Q: What does r2SCAN+U give for Mn2Sn3O8 (P63mc) (temperature: 300)?
A: The four-phonon contribution to the total scattering rate of heat-carrying phonons at 300 K (BTE, r2SCAN+U) is 3.8 % and the phonon mean free path at 50% cumulative lattice thermal conductivity at 300 K (BTE, r2SCAN+U) is 87.2 nm.